Simulation summary

P4/nmm BaZrN2(001) on F-43m CdTe(100) / r²SCAN+rVV10 with HSE06 band edges / band offset VBM(BaZrN2) − VBM(CdTe) 0.277 eV / band offset CBM(BaZrN2) − CBM(CdTe) 0.969 eV
rhombohedral ZnSnF6(01-12)/orthorhombic LiB3O5(210) interface / r²SCAN+rVV10 with HSE06 band edges / band offset VBM(ZnSnF6) − VBM(LiB3O5) -1.95 eV / band offset CBM(ZnSnF6) − CBM(LiB3O5) -4.04 eV
cubic CsHgF3(100)/rhombohedral BaSiF6(11-20) interface / r²SCAN+rVV10 with HSE06 band edges / band offset VBM(CsHgF3) − VBM(BaSiF6) 2.94 eV / band offset CBM(CsHgF3) − CBM(BaSiF6) -5.04 eV
cubic InSb(110)/orthorhombic SrCO3(001) interface / r²SCAN+rVV10 with HSE06 band edges / band offset VBM(InSb) − VBM(SrCO3) 1.67 eV / band offset CBM(InSb) − CBM(SrCO3) -4.64 eV
rock-salt KF(100)/orthorhombic CaTiO3(010) interface / r²SCAN+rVV10 with HSE06 band edges / band offset VBM(KF) − VBM(CaTiO3) -2.81 eV / band offset CBM(KF) − CBM(CaTiO3) 1.66 eV
half-Heusler NbFeSb(110)/cubic GaAs(110) interface / r²SCAN+rVV10 with HSE06 band edges / band offset VBM(NbFeSb) − VBM(GaAs) 0.611 eV / band offset CBM(NbFeSb) − CBM(GaAs) 0.561 eV
cubic Ge(110)/tetragonal BAsO4(100) interface / r²SCAN+rVV10 with HSE06 band edges / band offset VBM(Ge) − VBM(BAsO4) 6.27 eV / band offset CBM(Ge) − CBM(BAsO4) 0.192 eV
orthorhombic SrCaSi(001)/monoclinic MgV2O6(001) interface / r²SCAN+rVV10 with HSE06 band edges / band offset VBM(SrCaSi) − VBM(MgV2O6) 3.02 eV / band offset CBM(SrCaSi) − CBM(MgV2O6) -0.116 eV
trigonal CaMg2As2(10-11)/cubic GaN(110) interface / r²SCAN+rVV10 with HSE06 band edges / band offset VBM(CaMg2As2) − VBM(GaN) 1.61 eV / band offset CBM(CaMg2As2) − CBM(GaN) 0.451 eV
aragonite-type LaBO3(101)/sillenite Bi12SiO20(100) interface / r²SCAN+rVV10 with HSE06 band edges / band offset VBM(LaBO3) − VBM(Bi12SiO20) -0.724 eV / band offset CBM(LaBO3) − CBM(Bi12SiO20) 2.64 eV
P63/mmc SrIn2P2(0001) on Pnma GeS(001) / r²SCAN+rVV10 with HSE06 band edges / band offset VBM(SrIn2P2) − VBM(GeS) 0.435 eV / band offset CBM(SrIn2P2) − CBM(GeS) -0.251 eV
hexagonal Ba4Ta2O9(0001)/zinc-blende AlSb(110) interface / r²SCAN+rVV10 with HSE06 band edges / band offset VBM(Ba4Ta2O9) − VBM(AlSb) -1.59 eV / band offset CBM(Ba4Ta2O9) − CBM(AlSb) 2.46 eV
Fm-3m Xe(100) on Pm-3m BaSnO3(100) / r²SCAN+rVV10 with HSE06 band edges / band offset VBM(Xe) − VBM(BaSnO3) -0.905 eV / band offset CBM(Xe) − CBM(BaSnO3) 3.48 eV
orthorhombic BiF3(101)/InSe(0001) (P63/mmc) interface / r²SCAN+rVV10 with HSE06 band edges / band offset VBM(BiF3) − VBM(InSe) -3.44 eV
P-43m Cu3NbSe4(110) on F-43m VFeSb(110) / r²SCAN+rVV10 with HSE06 band edges / band offset VBM(Cu3NbSe4) − VBM(VFeSb) -0.219 eV / band offset CBM(Cu3NbSe4) − CBM(VFeSb) 0.485 eV
orthorhombic Sr2Nb2O7(010)/tetragonal Sr2TiO4(001) interface / r²SCAN+rVV10 with HSE06 band edges / band offset VBM(Sr2Nb2O7) − VBM(Sr2TiO4) -1.64 eV / band offset CBM(Sr2Nb2O7) − CBM(Sr2TiO4) -1.12 eV